## LuNbO4 (space group P4/nbm)
HSE06 results
calculated min. direct gap: 5.182 eV

## AlCuRhTi (space group F-43m)
BEEF-vdW results
cell volume per atom: 14.3 Å³/atom

## Br<sub>6</sub>CdGaRb (space group P312), keeping the RbCdInBr<sub>6</sub> lattice
DD-RSH-CAM results
calculated E<sub>gap</sub>: 5.26 eV

## Sr2PbO4-type Cd<sub>2</sub>O<sub>4</sub>Sn, (100) in-plane biaxial strain of -2.4%
r2SCAN results
lowest optical phonon frequency at Γ (imaginary shown as negative): 77.31 cm⁻¹

## MgCu2Cd (space group Fm-3m)
r2SCAN results
elastic tensor component C<sub>44</sub>: 72.23 GPa
VRH Poisson's ratio: 0.329

## CrMo<sub>3</sub> (space group Immm), (001) in-plane biaxial strain of +1%
PBEsol results
lowest optical phonon frequency at Γ (imaginary shown as negative): 139.5 cm⁻¹

## Al<sub>2</sub>SSe<sub>3</sub>Tl<sub>2</sub> (space group P3m1)
r2SCAN results
lowest optical phonon frequency at Γ (imaginary shown as negative): 30.96 cm⁻¹

## Cs<sub>2</sub>HgPo<sub>2</sub> (space group C2/m)
PBEsol+SOC results
calculated min. direct gap: 0.867 eV